First-principles data

Calculations on the Ge_Y-Ge_Y complex in cubic Y2O3 (charge +1, spin 1/2, on the Y site with 6 O at a mean 2.28 Å and the Y site with 6 O at a mean 2.28 Å, about C1 symmetry, nucleus: Ge with 4 O at 1.77 to 1.81 Å, part of the defect, 3.89 Å from the atom with the most spin) with HSE06 (remark: this charge is never the stable one; the isotropic part lacks core polarization) yield a principal ⁷³Ge hyperfine value (smallest in size) of -0.80 MHz, a principal ⁷³Ge hyperfine value (middle in size) of -0.87 MHz and a principal ⁷³Ge hyperfine value (largest in size) of -1.04 MHz.